DFT results

- B penetration TS at TiSi(210) (Si/Ti-terminated), axes b < c < a, 1.0 B atoms/nm², between its most stable site on the surface and that up to 2.15 Å deep: rev-vdW-DF2 (remark: the saddle leads to a state with a displaced host atom) height of B above the clean surface's top atoms 0.61 Å, distance from B to the nearest Si 1.88 Å, distance from B to the nearest Ti 2.07 Å, Bader charge of B -1.29 e
- subsurface interstitial B under the Si-terminated PtSi(011) surface, axes b < a < c, 1.3 B atoms/nm², most stable site 2.37 to 4.73 Å deep: rev-vdW-DF2 (remark: a host atom moved far off its site) height of B above the clean surface's top atoms -4.17 Å, distance from B to the nearest Si 2.01 Å, distance from B to the nearest Pt 2.11 Å, Bader charge of B -0.90 e